{"formula": "CoNiAg2Cu4", "sg": "Pm", "xc": "DFT-LDA", "remark": "doubtful: it includes the strain energy of another functional's geometry", "ΔH_mix relative to CoAgCu2 (P3m1) and NiAgCu2 (P3m1) [meV per atom]": 10.59}
{"formula": "Sc2Ge2Te5", "sg": "P-3m1", "case": "neutral Sc on the Ge site (Sc(Ge)), cell size N_atoms = 36", "xc": "rev-vdW-DF2", "remark": "doubtful", "net spin magnetization integrated over the cell [Bohr magnetons]": 0.361, "largest local magnetic moment (spin contribution) [Bohr magnetons]": 0.099}
{"formula": "Hf2Ti2NbC4N", "sg": "Imm2", "xc": "SevenNet-0 (machine-learned potential)", "formation energy per atom [eV atom⁻¹]": -1.05}
{"formula": "Mg6SiGe2", "sg": "Immm", "xc": "DFT (PBE)", "V/N [Å^3/atom]": 21.8}